First-principles data

PdPtS2 (space group Pmmm, No. 47); r2SCAN, harmonic; lowest Γ-point optical phonon frequency (r2SCAN, negative if imaginary): 111 cm⁻¹; highest zone-centre mode frequency from r²SCAN, neglecting LO–TO splitting: 445 cm⁻¹; lowest r2SCAN phonon frequency at zone-boundary points q = G/2 (negative if imaginary): 26 cm⁻¹; frequency of the leading phonon instability in r²SCAN (negative, 0 if no mode is unstable): 0 cm⁻¹; highest phonon frequency calculated with r2SCAN: 445 cm⁻¹; first moment of the normalized r2SCAN phonon density of states: 243 cm⁻¹